First-principles data

* deposition of solid Mo from gaseous Mo(CH2CHCHCH2)3 and O3 by Mo(CH2CHCHCH2)3 + 8 O3 → Mo + 12 CO2 + 9 H2, with all other species gaseous: RPBE//rev-vdW-DF2 (remark: this method missed its lab check, putting depositions too far uphill) electronic energy change of the reaction, ΔE -60.16 eV, Δ_rG at 200 °C, p_i = 1 bar for every gas -68.64 eV, Δ_rG at 300 °C, p_i = 1 bar for every gas -70.15 eV, Δ_rG at 400 °C, p_i = 1 bar for every gas -71.68 eV
* reaction Ru(acac)3(g) + 3/2 SiH(CH3)3(g) → Ru(s) + 3/2 SiH3OC(CH3)(CHC(CH3)(O))(g) + 21/4 C2H4(g) + 3/2 CO2(g), acac: acetylacetonate: optB88-vdW//rev-vdW-DF2 (remark: this method missed its lab check, putting depositions too far uphill) electronic energy change of the reaction, ΔE 5.03 eV, Δ_rG at 200 °C, p_i = 1 bar for every gas 0.30 eV, Δ_rG at 300 °C, p_i = 1 bar for every gas -0.58 eV, Δ_rG at 400 °C, p_i = 1 bar for every gas -1.44 eV